DFT results

With r2SCAN+D3(BJ), we obtain for B1 zinc sulfide (remark: doubtful: it includes the strain energy of another functional's geometry) a structural energy difference relative to the P3m1 form of 289.1 meV per atom.
With SevenNet-0 (machine-learned potential), we obtain for zincblende germanium carbide a structural energy difference relative to the P3m1 form of -4.32 meV per atom.
Calculations on 2H-SiC (P63mc) with PBEsol yield a structural energy difference relative to the P3m1 form of 2.95 meV per atom.
Calculations on tetragonal Zn2SSe (P-4m2) with PBE+D3 (remark: doubtful) yield a structural energy difference relative to the P3m1 form of -28.53 meV per atom.
With GFN1-xTB (tight binding), we obtain for CuPt-ordered In2PAs (R3m) a structural energy difference relative to the P3m1 form of -6.39 meV per atom.
With SCAN, we obtain for tetragonal Cd2SeTe (P-4m2) (remark: doubtful: it includes the strain energy of another functional's geometry) a structural energy difference relative to the P3m1 form of -4.60 meV per atom.
Calculations on 2H-SiGe with r²SCAN yield a structural energy difference relative to the P3m1 form of 8.49 meV per atom.
With PW91, we obtain for rhombohedral CoZnO2 (R-3m) (R-3m starting geometry) (remark: not the ground state; doubtful: it includes the strain energy of another functional's geometry) a structural energy difference relative to the P3m1 form of 114.7 meV per atom.
Calculations on tetragonal Mg3ZnO4 (P4/mmm) with revTPSS (remark: doubtful: it includes the strain energy of another functional's geometry) yield a structural energy difference relative to the P3m1 form of -106.1 meV per atom.
Calculations on 2H-copper aluminum oxide with revTPSS (remark: doubtful: it includes the strain energy of another functional's geometry) yield a structural energy difference relative to the P3m1 form of -467.4 meV per atom.
With PET-OMat-S (machine-learned potential), we obtain for rhombohedral TiNb (R-3m) a structural energy difference relative to the P3m1 form of 8.67 meV per atom.
With PBEsol, we obtain for CuAu-type InGaAs2 a structural energy difference relative to the P3m1 form of -18.31 meV per atom.